Simulation summary

A Na_Al center in Al7BN8 (space group #8) (ordered alloy, Wyckoff position 4b, coordinated by 4 N at an average distance of 1.90 Å) was studied in DFT-r2SCAN (remark: this charge state isn't settled), where its Bader charge on Na for defect charge state q = +2 equals 0.83 e, its Bader charge on Na for defect charge state q = +1 equals 0.82 e and its Bader charge on Na for defect charge state q = -2 equals 0.81 e.